Simulation summary

tetragonal calcium hydride bromide (001) deposited on tetragonal CZTS(001), fit 2 by r2SCAN+rVV10 => ideal work of separation 0.358 J/m^2, d<sub>min</sub> (film–substrate) 2.93 angstrom, interface dipole -0.479 eV